Simulation summary

Formula	Symmetry	System	Method	ω at 50% κ<sub>ph</sub> accumulation [1/cm]	ω at 90% κ<sub>ph</sub> accumulation [1/cm]
indium aluminum arsenide (In<sub>7</sub>AlAs<sub>8</sub>)	F-43m, No. 216	T/K = 300	r2SCAN+rVV10	33	70
RhSb3S8	R-3m	at 600 K	r2SCAN+rVV10	45	116
As<sub>4</sub>Cd<sub>2</sub>GeSi	I-4, No. 82	T/K = 600	r2SCAN+rVV10	29	87
calcium magnesium nitride (Ca<sub>2</sub>MgN<sub>2</sub>)	P2<sub>1</sub>/c, No. 14	T/K = 300	r2SCAN meta-GGA	67	178